First-principles data

WC run on Sr3Pd4Sn7 in P-1, Ag substituting for Pd (5-fold site), 1 in 8 (remark: doubtful: it includes the strain energy of another functional's geometry) finished: ΔE_sub = 1.0 eV
optPBE-vdW run on Hf₂B₃ in Cmcm finished: theoretical bandgap energy = 0.0 eV